| Compound | Case | Theory | Remark | Reaction enthalpy at 298 K [eV] |
|---|---|---|---|---|
| the reaction Ru(Me-amd)2(CO)2(g) + 4 Zn(C2H5)2(g) → Ru(s) + 4 Zn(g) + 10 C2H4(g) + 4 HCN(g) + 2 CO(g) + 7 H2(g) | Me-amd: N,N'-dimethylacetamidinate | ωB97M(2) with measured sublimation enthalpies | the same calculation in ωB97M-V missed its lab check | 16.06 |